{"formula": "Ga7AlAs8", "sg": "F-43m", "case": "Au on Ga's site, an ordered alloy, on the 4a site with 4 As neighbours at a mean 2.46 Å, with the pure elements as reservoirs", "xc": "rev-vdW-DF2 with HSE06 band edges", "remark": "not checked against measurements", "midgap formation energy [eV]": 1.94, "q minimizing the formation energy E_f(q) at EF = Eg/2 above the VBM [e]": -1}
{"formula": "silicon carbodiimide nitride", "sg": "#41", "case": "W_{C}, with the pure elements as reservoirs", "xc": "HSE06 hybrid DFT", "remark": "a hybrid suits this metal reservoir poorly; not checked against measurements", "midgap formation energy [eV]": 3.50, "q minimizing the formation energy E_f(q) at EF = Eg/2 above the VBM [e]": 0.00, "formation energy at the VBM for charge state +2 [eV]": -0.79, "formation energy at the VBM for charge state +1 [eV]": 1.07, "formation energy at the VBM for charge state 0 [eV]": 3.50, "formation energy at the VBM for charge state -1 [eV]": 6.44}
{"formula": "rhombohedral molybdenum(IV) sulfide", "case": "Li_{i}, with the pure elements as reservoirs", "xc": "r2SCAN+rVV10 with HSE06 band edges", "remark": "a lower state may be missing; not checked against measurements", "midgap formation energy [eV]": -1.28, "q minimizing the formation energy E_f(q) at EF = Eg/2 above the VBM [e]": 1}
{"formula": "ZrSiO4", "sg": "I41/amd", "case": "vanadium (V, which isn't a vacancy) on Si's site, with the pure elements as reservoirs", "xc": "rev-vdW-DF2 with HSE06 band edges", "remark": "not checked against measurements", "midgap formation energy [eV]": 1.71, "q minimizing the formation energy E_f(q) at EF = Eg/2 above the VBM [e]": 1}
{"formula": "Ge4Se3S", "sg": "#2", "case": "Sb_{Se}, an ordered alloy, on the 2i site with 3 Ge neighbours at a mean 2.57 Å, with the pure elements as reservoirs", "xc": "HSE06 hybrid DFT", "remark": "not checked against measurements", "midgap formation energy [eV]": 1.34, "q minimizing the formation energy E_f(q) at EF = Eg/2 above the VBM [e]": -1, "formation energy at the VBM for charge state 0 [eV]": 1.71, "formation energy at the VBM for charge state -1 [eV]": 2.08}
{"formula": "rutile GeO2", "sg": "P42/mnm", "case": "Ca on Ge's site, with the pure elements as reservoirs", "xc": "HSE06 hybrid DFT", "remark": "not checked against measurements", "midgap formation energy [eV]": 1.74, "q minimizing the formation energy E_f(q) at EF = Eg/2 above the VBM [e]": -2, "formation energy at the VBM for charge state 0 [eV]": 4.15, "formation energy at the VBM for charge state -1 [eV]": 4.67, "formation energy at the VBM for charge state -2 [eV]": 5.51}
{"formula": "Al8SbAs7", "sg": "#216", "case": "Mo_{i}, an ordered alloy, with the pure elements as reservoirs", "xc": "rev-vdW-DF2 with HSE06 band edges", "remark": "a lower state may be missing; not checked against measurements", "midgap formation energy [eV]": 2.84, "q minimizing the formation energy E_f(q) at EF = Eg/2 above the VBM [e]": 1}
{"formula": "C-type scandium(III) oxide", "case": "Br_{O}, with the pure elements as reservoirs", "xc": "HSE06 hybrid DFT", "remark": "not checked against measurements", "midgap formation energy [eV]": 5.09, "q minimizing the formation energy E_f(q) at EF = Eg/2 above the VBM [e]": 1, "formation energy at the VBM for charge state +3 [eV]": 1.05, "formation energy at the VBM for charge state +2 [eV]": 1.61, "formation energy at the VBM for charge state +1 [eV]": 2.24, "formation energy at the VBM for charge state 0 [eV]": 7.24}
{"formula": "gallium aluminum phosphide (GaAl3P4)", "sg": "#215", "case": "Cd_{Al}, an ordered alloy, with the pure elements as reservoirs", "xc": "rev-vdW-DF2 with HSE06 band edges", "remark": "not checked against measurements", "midgap formation energy [eV]": 1.76, "q minimizing the formation energy E_f(q) at EF = Eg/2 above the VBM [e]": -1}
{"formula": "MgZn3Se4", "sg": "P-43m", "case": "Si on Zn's site, an ordered alloy, with the pure elements as reservoirs", "xc": "HSE06 hybrid DFT", "remark": "not checked against measurements", "midgap formation energy [eV]": 2.04, "q minimizing the formation energy E_f(q) at EF = Eg/2 above the VBM [e]": 2, "formation energy at the VBM for charge state +2 [eV]": -0.60, "formation energy at the VBM for charge state 0 [eV]": 3.12}
{"formula": "MgZnO2", "sg": "Pmc21", "case": "Ni on Zn's site, an ordered alloy, with the pure elements as reservoirs", "xc": "r2SCAN with HSE06 band edges", "remark": "not checked against measurements", "midgap formation energy [eV]": 1.65, "q minimizing the formation energy E_f(q) at EF = Eg/2 above the VBM [e]": 0.00}
{"formula": "gallium aluminum antimonide (GaAlSb2)", "sg": "#115", "case": "Ta_{Ga}, an ordered alloy, with the pure elements as reservoirs", "xc": "HSE06 hybrid DFT", "remark": "a hybrid suits this metal reservoir poorly; not checked against measurements", "midgap formation energy [eV]": 2.85, "q minimizing the formation energy E_f(q) at EF = Eg/2 above the VBM [e]": 0.00, "formation energy at the VBM for charge state +1 [eV]": 2.65, "formation energy at the VBM for charge state 0 [eV]": 2.85}
{"formula": "zinc-blende InAs", "sg": "F-43m", "case": "interstitial Ni, with the pure elements as reservoirs", "xc": "r2SCAN+rVV10 with HSE06 band edges", "remark": "a lower state may be missing; not checked against measurements", "midgap formation energy [eV]": 1.30, "q minimizing the formation energy E_f(q) at EF = Eg/2 above the VBM [e]": 1}
{"formula": "Bi3SbTe6", "sg": "R-3m", "case": "interstitial K, an ordered alloy, with the pure elements as reservoirs", "xc": "r2SCAN+rVV10 with HSE06 band edges", "remark": "a lower state may be missing; not converged with the cell's size; not checked against measurements", "midgap formation energy [eV]": -0.78, "q minimizing the formation energy E_f(q) at EF = Eg/2 above the VBM [e]": 1}
{"formula": "HfSiO4", "sg": "I41/amd", "case": "interstitial Ta, with the pure elements as reservoirs", "xc": "rev-vdW-DF2 with HSE06 band edges", "remark": "a lower state may be missing; an unsure finite-size correction; not checked against measurements", "midgap formation energy [eV]": 6.13, "q minimizing the formation energy E_f(q) at EF = Eg/2 above the VBM [e]": 3}
{"formula": "rhombohedral Bi2Te3", "sg": "R-3m", "case": "interstitial Pt, with the pure elements as reservoirs", "xc": "rev-vdW-DF2 with HSE06 band edges", "remark": "a lower state may be missing; not checked against measurements", "midgap formation energy [eV]": 0.84, "q minimizing the formation energy E_f(q) at EF = Eg/2 above the VBM [e]": 0.00}